Computed values

MACE-MPA-0+D3(BJ) (machine-learned potential) run on ordered SrSe0.5S0.5 (P4/mmm, No. 123) finished: alloy formation enthalpy from the Fm-3m parent compounds SrS and SrSe = 15.53 meV/atom